First-principles data

Cl substituting for P in LaRhP [I41md] (1 in 10) was studied in DFT-r2SCAN, where its density of states within about 0.4 eV of the Fermi level equals 0.508 states/eV per atom.

Within DFT-HSE06, Ba substituting for La in La2BiS [R-3m] (1 in 14) is found to have a density of states within about 0.4 eV of the Fermi level of 0.359 states/eV per atom.